First-principles data

Within QSGW, Cd1 K2 Se4 Ti1 (I-42m) is found to have an Eg^dir (QSGW) of 3.40 eV.
aluminum diboride (P6/mmm) was studied in r2SCAN, where its logarithmic average phonon frequency ω_log in r2SCAN equals 47.2 meV, its clean-limit London penetration depth (r2SCAN) equals 26 nm, its r2SCAN superconducting coherence length in the clean limit equals 520 nm, its Fermi-surface variation of the superconducting energy gap Δ calculated with r2SCAN equals 99 % and its λ⟨ω²⟩ (r2SCAN) equals 1621 meV².
As4 Ca3 Cu2 Mg2 (P-3m1) (carriers: electrons) was studied in PBEsol, with the gap widened to HSE06's, where its optical dielectric constant ε∞ with the gap opened to match HSE06 equals 12.6 and its static relative permittivity εr with the bandgap opened to match HSE06 equals 21.2.
Within DD-r²SCANH with spin-orbit coupling, Ge1 O7 Sr3 Ti1 (I4mm) is found to have a DD-r2SCANH minimum direct gap minus fundamental gap of 0.41 eV.